Calculated properties

PbMgO2 (Pnma) (at 8 GPa) was studied in PET-OMat-S+D3(BJ) (machine-learned potential) (remark: doubtful: it relaxed to a cell whose proportions differ from the given one's by over 8%), where its V/N equals 13.0 Å³ per atom.